Simulation summary

Calculations on the reaction Hf(MeCp)2Me(OMe) → Hf(MeCp)2(OMe)* + Me* (Hf(MeCp)2Me(OMe) = methoxo(methyl)bis(methylcyclopentadienyl)hafnium) at a full inhibitor layer of acetylacetone (enol) (bound by Hacac → C5H7O2* + ½ H2; 2.7 per nm²) on clean W(110) surface (1.48 nm² cell) with r2SCAN+rVV10 (remark: not checked against measurements; a higher saddle may lie on the way; from a constrained structure, not a true saddle; the inhibitors move aside, over an unknown barrier) yield an E_TS relative to the separated reactants of 2.12 eV, an activation barrier from the adsorbed state of 2.95 eV and a ΔE‡ shift of the TS level by the inhibitor (inhibited − uninhibited, best site on each) of 5.20 eV.

With optB88-vdW//r2SCAN+rVV10, we obtain for the reaction Ru(chd)(CO)3 → Ru(chd)(CO)2* + CO (Ru(chd)(CO)3 = tricarbonyl(1,3-cyclohexadiene)ruthenium) at a full inhibitor layer of bis(dimethylamino)dimethylsilane (bound by SiMe2(NMe2)2 + H* → SiC4H12N* + C2H7N; 2.1 per nm²) on non-crystalline SiO2 with 4.1 surface OH groups per square nanometer (1.45 nm² cell) (remark: not checked against measurements; one patch of a glass that a learned potential made; the slab has a lower form) an E_TS relative to the separated reactants of 1.27 eV, an activation barrier from the adsorbed state of 2.27 eV, a ΔE‡ shift of the TS level by the inhibitor (inhibited − uninhibited, best site on each) of 0.69 eV, an E(adsorbed products) − E(separated reactants) of 0.97 eV and a ΔE_rxn (separated reactants → separated products) of 1.03 eV.

Calculations on the reaction [C2H3O2]* + Hf(NEtMe)4 → NEtMe* + [C2H3O2]Hf(NEtMe)3 (Hf(NEtMe)4 = tetrakis(ethylmethylamido)hafnium) at a full inhibitor layer of acetic acid (bound by AcOH + NH2* → C2H3O2* + NH3; 4.3 per nm²) on non-crystalline Si3N4 with 4.3 surface NH2 and 4.3 surface NH per square nanometer (1.16 nm² cell) with rev-vdW-DF2//r2SCAN+rVV10 (remark: not checked against measurements; from a constrained structure, not a true saddle; its edge-sharing tetrahedra may be unusually reactive; one patch of a glass that a learned potential made; the slab has a lower form) yield an E_TS relative to the separated reactants of 1.91 eV.

With optB88-vdW//r2SCAN+rVV10, we obtain for the reaction O-[C2H5]* + MoCl5 → O-MoCl4* + [C2H5]Cl at a full inhibitor layer of iodoethane (bound by EtI + H* → C2H5* + HI; 4.5 per nm²), less one molecule per cell, on amorphous Al2O3 with 7.2 OH per nm² (1.11 nm² cell) (remark: not checked against measurements; one patch of a glass that a learned potential made; the slab has a lower form) an E_TS relative to the separated reactants of 0.22 eV, an activation barrier from the adsorbed state of 1.09 eV, an E(adsorbed products) − E(separated reactants) of -2.11 eV and a ΔE_rxn (separated reactants → separated products) of -1.64 eV.

With optB88-vdW//r2SCAN+rVV10, we obtain for the reaction MoO2Cl2 → MoO2Cl* + Cl* at a full inhibitor layer of ethanethiol (bound by EtSH → C2H5S* + ½ H2; 5.9 per nm²) on clean Mo(110) surface (1.54 nm² cell) (remark: not checked against measurements; the top may be a constrained point on the way into the layer) an E_TS relative to the separated reactants of -0.06 eV.

Calculations on the reaction RuO4 → RuO3* + O* at a full inhibitor layer of butanal (bound by butanal → C4H7O* + ½ H2; 3.8 per nm²), less one molecule per cell, on clean Ru(0001) surface (1.57 nm² cell) with optB88-vdW//r2SCAN+rVV10 (remark: not checked against measurements; from a constrained structure, not a true saddle; its electronic state is in doubt; the inhibitors move aside, over an unknown barrier) yield an E_TS relative to the separated reactants of -3.90 eV and a ΔE‡ shift of the TS level by the inhibitor (inhibited − uninhibited, best site on each) of 0.66 eV.

Calculations on the reaction Si-O + HF → Si-F + H-O of one molecule with one Si-O bond in amorphous MgSiO3 (lowest found in a search over such bonds) with PBE0-D3(BJ) on r2SCAN+rVV10 geometries (remark: barely checked against measurements; a learned potential made the glass; probably about 0.2 eV too low, to judge by coupled cluster on molecules; the search is unsure in glasses with a metal; the molecule may have easier ways to react; the attacked bond doesn't fully break) yield a relative TS energy ΔE_TS (w.r.t. the gas-phase reactant and guest-free glass) of -0.18 eV.

With rev-vdW-DF2//r2SCAN+rVV10, we obtain for the reaction [C5H4N]* + Hf(NEtMe)4 → NEtMe* + [C5H4N]Hf(NEtMe)3* (Hf(NEtMe)4 = tetrakis(ethylmethylamido)hafnium) at a full inhibitor layer of pyridine (bound by pyridine → C5H4N* + ½ H2; 4.7 per nm²) on bare Cu(111) (1.48 nm² cell) (remark: not checked against measurements; a surface atom is drawn up, over an unknown barrier; from a constrained structure, not a true saddle) an E_TS relative to the separated reactants of 3.16 eV and an activation barrier from the adsorbed state of 3.80 eV.